At the HSE06 ΔSCF on r2SCAN+rVV10 geometries level, a surface Zn atom (bonded to 3 O, and to C of the adsorbate; 1.7 Å below the adsorbate-free surface's top heavy atom) beside reacted AlMe3 (split into C2H6Al (on O and Zn) and CH3 (on In)) on bare a-InGaZnO4 (coverage 0.86 per nm²) (remark: its lab check passed, but had no case like this; one small patch, and a learned potential made the glass; other products may be lower) shows a ΔBE(Zn 2p3/2) vs. the substrate peak of 0.87 eV.